Within a mean-field microkinetic model on r2SCAN+rVV10//rev-vdW-DF2 (worse than guessing on published processes), thermal ALD of CoSi on Co/Si-terminated CoSi(100) using Co2(CO)8, Si2Cl6 and H2 in sequence (doses: 10 Pa for 2 s then 100 Pa for 10 s then 100 Pa for 10 s, with 5 s purges) (remark: this model missed its lab check; growth from the precursor alone may be false; the model has no sink for the precursor's carbon, so any that stays limits growth; the slab's lower magnetic state isn't used; no growth of CoSi, with solid C favoured; that may be false, as this functional puts deposition too far uphill; not yet steady) is found to have a net growth per cycle of cobalt at a deposition temperature of 100 °C of 0.00 atoms/nm² and a net growth per cycle of silicon at a deposition temperature of 100 °C of 0.028 atoms/nm².

Within a mean-field microkinetic model on r2SCAN+rVV10//rev-vdW-DF2 (worse than guessing on published processes), thermal ALD of CoSi2 on Si-terminated CoSi2(111) from Co(Me-amd)2, then Si3H8 (doses: 10 Pa for 2 s then 100 Pa for 10 s, with 5 s purges, Me-amd: N,N'-dimethylacetamidinate) (remark: this model missed its lab check; growth from the precursor alone may be false; the precursor already loosens a ligand as it lands; the model has no sink for the precursor's carbon, so any that stays limits growth; the precursor may be bound too weakly, as this method favours another spin; no growth of CoSi2, with solid C favoured; that may be false, as this functional puts deposition too far uphill) is found to have a net growth per cycle of cobalt at a deposition temperature of 100 °C of 0.00 atoms/nm² and a net growth per cycle of silicon at a deposition temperature of 100 °C of 0.00 atoms/nm².